freestanding (101)-oriented HfO2 thin film 8 cation layers thick, cut from the ferroelectric orthorhombic Pca2_1 phase, ε_biaxial = +1.5%, bare slab, polar axis ∥ [001]
functional: HSE06 on r2SCAN+rVV10 geometries
remark: not checked against measurements; it may have no barrier to the lower form; only metastable
vacuum level at the polarization's positive face minus that at its negative face: -2.23 eV

a free-standing (111) film of 8 cation layers cut from polar orthorhombic (Pca21) ZrO2, polar axis c, with 4 H2O taken up on each face and 1 × (H⁺ taken off on the positive face and H⁺ added on the negative face) per 46 Å² cell
functional: r2SCAN+rVV10
remark: not checked against measurements; some molecules are loosely bound and turn easily; sensitive to the arrangement of H
vacuum level at the polarization's positive face minus that at its negative face: 0.96 eV
change in ionisation energy from the bare film (from the bulk band edge, mean of both faces): -1.60 eV

freestanding (001)-oriented Hf0.5Zr0.5O2 thin film 6 cation layers thick, cut from the ferroelectric orthorhombic Pca2_1 phase, polar axis along c, alternating Hf/Zr layers, uptake of 2 H2O per 26 Å² on each face, face polarity labels taken from the as-cut slab
functional: r2SCAN+rVV10
remark: not checked against measurements; the film left that phase as it relaxed, and what it became depends on the search; sensitive to the arrangement of H
vacuum level at the polarization's positive face minus that at its negative face: 0.00 eV